Computed values

Q: What does ωB97M-V/SMD//B3LYP-D4 with no outer waters give for [Al(H$_{2}$PO$_{2}$)(H$_{2}$O)$_{5}$]2+ (solvent: water) (octahedral, singlet, ligand bound by 1 O; ligand, in any protonation state: hypophosphite)?
A: The net atomic charge of aluminum from intrinsic atomic orbitals is 1.53 e, the total IAO charge on coordinated H$_{2}$PO$_{2}$ is -0.56 e, the mean IAO charge of the aqua ligands is 0.21 e and the net atomic charge of the most positive H from IAO population analysis is 0.458 e.

Task: estimate the ωB97M-V/SMD//B3LYP-D4 with no outer waters result for aqueous [Al(C6H6NO6)(H2O)2] (octahedral, singlet, ligand bound by 1 amine N and 3 carboxyl O; ligand, in any protonation state: nitrilotriacetate).
Answer: net atomic charge of aluminum from intrinsic atomic orbitals 1.45 e, intrinsic atomic orbital charge on the nitrilotriacetate ligand -1.89 e, mean IAO charge of the aqua ligands 0.22 e and net atomic charge of the most positive H from IAO population analysis 0.457 e

Task: estimate the ωB97M-V/SMD//B3LYP-D4 with no outer waters result for aqueous [Al(H2O)6]³⁺ (octahedral, singlet).
Answer: net atomic charge of aluminum from intrinsic atomic orbitals 1.60 e, mean IAO charge of the aqua ligands 0.23 e and net atomic charge of the most positive H from IAO population analysis 0.462 e